[r²SCAN+rVV10] SbNOF6 (P1), (10-1) surface: surface formation energy = 0.18 J/m2